Computed values

Crystal, Space group, System, Method, Result
(11-20) Ba3Nb6Si4O26 surface, #189, "outermost layer O, subsurface 2 Nb and, on the other side, outermost layer 2 O, subsurface 2 O and Nb4O6", r2SCAN, avg. surface energy γs 1.44 J/m^2; average tensile surface stress (τ11 + τ22)/2 0.4 N/m
(1 1 1) C15 HoPt2 surface, -, "outermost layer half a layer of Ho, subsurface Pt and, on the other side, outermost layer half a layer of Ho, subsurface 3 Pt", r2SCAN, avg. surface energy γs 1.66 J/m^2; average tensile surface stress (τ11 + τ22)/2 0.3 N/m
(1 0 1) WNi6Ga surface, #123, "outermost layer 2 Ni, subsurface WNi and, on the other side, outermost layer NiGa, subsurface 2 Ni", r2SCAN, avg. surface energy γs 2.63 J/m^2; average tensile surface stress (τ11 + τ22)/2 2.6 N/m
(0001) Y3Ag2Al7 surface, #166, "outermost layer YAg2, subsurface 3 Al and, on the other side, outermost layer 3 Al, subsurface Y", r2SCAN, avg. surface energy γs 1.25 J/m^2; average tensile surface stress (τ11 + τ22)/2 1.5 N/m
(0001) ScAuSi surface, #187, "outermost layer Au, subsurface Si and, on the other side, outermost layer Sc, subsurface Au", r2SCAN, avg. surface energy γs 1.40 J/m^2; average tensile surface stress (τ11 + τ22)/2 -0.7 N/m
(1 1 0) ZnGa2GeN4 surface, #121, "outermost layer ZnGeN2, subsurface N and, on the other side, outermost layer N, subsurface 2 Ga", r2SCAN, avg. surface energy γs 1.99 J/m^2; filled surface-state position with respect to the VB maximum 0.19 eV; average tensile surface stress (τ11 + τ22)/2 -0.4 N/m
(1 0 0) Cr5Se8 surface, #12, "outermost layer Se, subsurface Cr", r2SCAN, avg. surface energy γs 0.56 J/m^2; average tensile surface stress (τ11 + τ22)/2 0.3 N/m
(0001) Ho2In surface, #194, "outermost layer Ho, subsurface HoIn and, on the other side, outermost layer HoIn, subsurface Ho", r2SCAN, avg. surface energy γs 1.18 J/m^2; average tensile surface stress (τ11 + τ22)/2 1.1 N/m
(1 1 0) Ag2CuGeS4 surface, #82, "outermost layer S, subsurface AgGe and, on the other side, outermost layer S, subsurface AgCu", r2SCAN, avg. surface energy γs 0.47 J/m^2; average tensile surface stress (τ11 + τ22)/2 0.1 N/m
(2 1 1) Ca3Ir4Ge4 surface, #217, "outermost layer Ge, subsurface 2 Ge and, on the other side, outermost layer CaIrGe, subsurface 2 Ir", r2SCAN, avg. surface energy γs 1.34 J/m^2; average tensile surface stress (τ11 + τ22)/2 1.0 N/m
(1 0 1) D022 TaAl3 surface, #139, "outermost layer Al, subsurface Al and Ta and, on the other side, outermost layer Al, subsurface Ta", r2SCAN, avg. surface energy γs 2.30 J/m^2; average tensile surface stress (τ11 + τ22)/2 1.8 N/m
(10-11) NiPt2Ag surface, #166, "outermost layer Ag, subsurface Pt and, on the other side, outermost layer Pt, subsurface Ni", r2SCAN, avg. surface energy γs 1.68 J/m^2; average tensile surface stress (τ11 + τ22)/2 2.1 N/m
(1 0 0) Sc4Pt5In surface, #123, "outermost layer Sc4In, subsurface 5 Pt and, on the other side, outermost layer 5 Pt, subsurface Sc4In", r2SCAN, avg. surface energy γs 1.85 J/m^2; average tensile surface stress (τ11 + τ22)/2 1.4 N/m
(0001) GdNiP surface, #194, "outermost layer Gd, subsurface NiP and, on the other side, outermost layer NiP, subsurface Gd", r2SCAN, avg. surface energy γs 1.81 J/m^2; average tensile surface stress (τ11 + τ22)/2 1.4 N/m
Sc4AgAl3, Pmmm, "(010) surface, ending in Sc2Al2 over Sc2AgAl and, on the other side, ending in Sc2AgAl over Sc2Al2", r2SCAN, avg. surface energy γs 1.34 J/m^2; average tensile surface stress (τ11 + τ22)/2 1.5 N/m
(01-12) Li2Ta4O11 surface, #167, "outermost layer half a layer of Li, subsurface O", r2SCAN, avg. surface energy γs 1.00 J/m^2; filled surface-state position with respect to the VB maximum 0.39 eV; average tensile surface stress (τ11 + τ22)/2 1.1 N/m
(0 0 1) Sr5As2OS surface, #123, "outermost layer Sr, subsurface As and, on the other side, outermost layer SrS, subsurface Sr", r²SCAN+rVV10, avg. surface energy γs 0.60 J/m^2; filled surface-state position with respect to the VB maximum 0.16 eV; average tensile surface stress (τ11 + τ22)/2 1.0 N/m
(0 0 1) Sr2YRh4Sn3 surface, #115, "outermost layer half a layer of Sr, subsurface Sn and, on the other side, outermost layer half a layer of Sr, subsurface Rh", r2SCAN, avg. surface energy γs 0.98 J/m^2; average tensile surface stress (τ11 + τ22)/2 0.4 N/m
Ti4ZnGa3, Fmmm, "(001) surface, ending in 2 Ti over 2 Ga and, on the other side, ending in ZnGa over 2 Ti", r2SCAN, avg. surface energy γs 2.12 J/m^2; average tensile surface stress (τ11 + τ22)/2 1.1 N/m
(1 1 0) Zn3Sb4O6F6 surface, #217, "outermost layer F (out of O2F2), subsurface Zn2F2 and, on the other side, outermost layer Sb, subsurface O2F (out of O2F2) and ZnSb2O2", r2SCAN, avg. surface energy γs 0.56 J/m^2; average tensile surface stress (τ11 + τ22)/2 0.5 N/m
Y3Ru4Al12, P63/mmc, "(10-11) surface, ending in Al (out of 4 Al) over 2 Al, Al, YAl, 2 Al, 4 Ru, 2 Al, YAl, Al, 2 Al, 4 Al and Al and, on the other side, ending in 3 Al (out of 4 Al) over Al", r2SCAN, avg. surface energy γs 1.83 J/m^2; average tensile surface stress (τ11 + τ22)/2 1.3 N/m
(1 0 0) Nb3Ga2 surface, #127, "outermost layer Nb, subsurface Ga and, on the other side, outermost layer Ga, subsurface Nb", r2SCAN, avg. surface energy γs 2.48 J/m^2; average tensile surface stress (τ11 + τ22)/2 1.6 N/m
(0001) Sr2LaMg9 surface, #166, "outermost layer Mg, subsurface Sr and, on the other side, outermost layer Sr, subsurface 3 Mg", r2SCAN, avg. surface energy γs 0.71 J/m^2; average tensile surface stress (τ11 + τ22)/2 0.7 N/m
(0001) Ti2CO surface, #160, "outermost layer O, subsurface Ti and, on the other side, outermost layer Ti, subsurface C", r2SCAN, avg. surface energy γs 2.26 J/m^2; average tensile surface stress (τ11 + τ22)/2 -1.8 N/m